crystal & symmetry & case & theory & Mg magnetic moment [μB] & Ω_rel [Å³] & d_min(Mg-B) [angstrom] & d_min(Mg-Nb) [angstrom] \\
\hline
NbB2 (niobium diboride) & P6/mmm & added Mg atom, B-site kick-out, with the displaced B kept in the cell & r2SCAN & 0 & 22.4 & 2.05 & 2.60 \\